Computed values

When In2AlN3 in I-4m2 is calculated with LDA, the calculated smallest direct gap is 0.734 eV.
When Ca2SnZrO6 in Fm-3m, No. 225 (on the lattice of Pb2SnZrO6) is calculated with LDA, the calculated smallest direct gap is 3.347 eV.
We ran HSE06 on Cd2Zn3S4Se in R3m, No. 160 (at 1.5 GPa) and found that its calculated smallest direct gap is 2.406 eV.
We ran HSE06@PBE on AlBN2 in R3m, No. 160 (+2% biaxial strain in the (0001) plane, other dimensions held) and found that its calculated smallest direct gap is 5.433 eV.
We ran PBEsol on β-gallium(III) oxide and found that its calculated smallest direct gap is 2.241 eV. In experiments on Ga2O3 (C2/m), the smallest direct gap is 4.9 eV (β, ARPES).
We ran GW (G0W0 from PBE) on GaNbO4 in P-4m2 and found that its calculated smallest direct gap is 3.562 eV.
When a 2D sheet of WMo3S8 (+4.5% uniaxial strain along a shortest lattice vector) is calculated with GFN1-xTB (tight binding), the calculated smallest direct gap is 1.362 eV.
When AlGaN2 in Cm is calculated with r²SCAN, the calculated smallest direct gap is 3.605 eV.
When CsK3Cl4 in Pm-3m (+1.6% biaxial strain in the (001) plane) is calculated with HSE06, the calculated smallest direct gap is 5.697 eV.
We ran TPSS on Ta3NbO10 in Pm, No. 6 and found that its calculated smallest direct gap is 2.499 eV.
When K2AuAs in Cmcm, No. 63 (-1% biaxial strain in the (001) plane) is calculated with HSE06@PBE, the calculated smallest direct gap is 1.555 eV.
When LuYAl2O6 in P-3m1 (on the lattice of LaYAl2O6) is calculated with PBE, the calculated smallest direct gap is 3.363 eV.
We ran AM05 on PZT 50/50 in P4mm, No. 99 and found that its calculated smallest direct gap is 2.875 eV.
We ran HSE06 on Li2RhInO4 in P-3m1, No. 164 and found that its calculated smallest direct gap is 2.071 eV.
When Pb4Zn2SeTe5 in Pm (+1% uniaxial strain along [100]) is calculated with GLLB-SC, the calculated smallest direct gap is 1.538 eV.
When Pb2TiSnO6 in Amm2, No. 38 is calculated with r2SCANh, the calculated smallest direct gap is 3.345 eV.